At the HSE06 on r2SCAN geometries level, an O atom (bonded to 4 In; 2.99 Å from the defect) at an O vacancy holding two H (charge 0; as two H on metals; the missing O was bonded to 3 In and 1 Zn; nearest metals In at 2.1 Å, In at 2.2 Å, Zn at 2.3 Å, In at 3.1 Å and In at 3.2 Å) in In-Ga-Zn oxide (amorphous, 10:1:1 metal atomic ratio) (remark: such values missed their lab check; a learned potential made the glass) shows a ¹⁷O QCC (C_Q) of -2.88 MHz.
At the LAK on r2SCAN geometries level, an O atom (bonded to 3 Zn at 1.83 to 1.89 Å) in In-Ga-Zn oxide (amorphous, 1:3:6 metal atomic ratio) (no defects, quench #3) (remark: such values missed their lab check; a learned potential made the glass) shows a ¹⁷O QCC (C_Q) of 4.57 MHz.
At the LAK on r2SCAN geometries level, an O atom (of a hydroxyl; neighbours Zn at 2.06 Å (which has 4 O), In at 2.30 Å (6 O), In at 2.37 Å (6 O); H at 0.970 Å; 0.97 Å from the defect) at interstitial H (charge -1; as a hydroxyl; nearest metals Zn at 2.7 Å, In at 2.7 Å, In at 2.8 Å, Zn at 2.8 Å and In at 3.0 Å) in amorphous ternary oxide containing indium and zinc in a mole ratio of 1 to 1 (remark: such values missed their lab check; a learned potential made the glass; it may ionize in a larger cell; metals trap two of the electrons, and in HSE06 such forms are almost never as stable as charge +1; includes a lasting rearrangement of the glass) shows a ¹⁷O QCC (C_Q) of -6.77 MHz and an asymmetry parameter of the nuclear quadrupole interaction of 0.17.
According to HSE06 on r2SCAN geometries, an O atom (bonded to 2 In and 2 Zn at 1.91 to 2.18 Å) in low-density a-InGaZnO4 (ρ = 4.75 g/cm³) (no defects, quench #7) (remark: such values missed their lab check; a learned potential made the glass) has a ¹⁷O QCC (C_Q) of -3.70 MHz.
According to LAK on r2SCAN geometries, an O atom (bonded to 1 In and 3 Ga; to 1 In and 2 Ga without the defect; 3.47 Å from the defect) at an O vacancy (charge +2; the missing O was bonded to 1 In and 2 Ga; nearest metals Ga at 2.4 Å, In at 2.5 Å, Ga at 2.9 Å, Ga at 2.9 Å and Ga at 3.3 Å) in amorphous In-Ga-Zn oxide (In:Ga:Zn = 1:4:1) (remark: such values missed their lab check; a learned potential made the glass) has a ¹⁷O QCC (C_Q) of 3.02 MHz.
According to r²SCAN, an O atom (bonded to 1 In and 3 Zn; 3.19 Å from the defect) at an O vacancy holding one H (charge +1; as H on metal; the missing O was bonded to 2 In and 2 Zn; nearest metals In at 2.1 Å, Zn at 2.2 Å, In at 2.5 Å, Zn at 2.7 Å and Zn at 2.7 Å) in amorphous ternary oxide containing indium and zinc in a mole ratio of 1 to 3 (remark: such values missed their lab check; a learned potential made the glass) has a ¹⁷O QCC (C_Q) of -1.04 MHz and an asymmetry parameter of the nuclear quadrupole interaction of 0.42.
According to LAK on r2SCAN geometries, an O atom (of a hydroxyl; neighbours Ga at 1.89 Å (which has 5 O), Zn at 1.93 Å (4 O); H at 0.995 Å; 0.99 Å from the defect) at interstitial H (charge +1; as a hydroxyl; nearest metals Ga at 2.3 Å, Zn at 2.4 Å, Ga at 2.8 Å, In at 3.1 Å and Zn at 3.2 Å) in In-Ga-Zn oxide (amorphous, 4:2:3 metal atomic ratio) (remark: such values missed their lab check; a learned potential made the glass; the sign means little, as η is near 1) has a ¹⁷O QCC (C_Q) of -5.23 MHz and an asymmetry parameter of the nuclear quadrupole interaction of 0.78.
At the HSE06 on r2SCAN geometries level, an O atom (bonded to 3 In and 1 Zn; 2.47 Å from the defect) at interstitial H (charge -1; as H on metal; nearest metals Ga at 1.7 Å, In at 1.9 Å, Zn at 2.2 Å, Ga at 3.0 Å and In at 3.4 Å) in In-Ga-Zn oxide (amorphous, 3:1:2 metal atomic ratio) (remark: such values missed their lab check; a learned potential made the glass; the structure isn't a minimum in HSE06; usually not the lowest form at this charge) shows a ¹⁷O QCC (C_Q) of -1.43 MHz.